DFT (PBEsol) run on Ir1 Pd1 Rh1 (space group P3̄m1) finished: bulk modulus = 285 GPa
DFT-LDA run on Cu1 Mn1 Te2 (space group P4̄m2) (remark: doubtful: it includes the strain energy of another functional's geometry) finished: formation energy = 0.19 eV per atom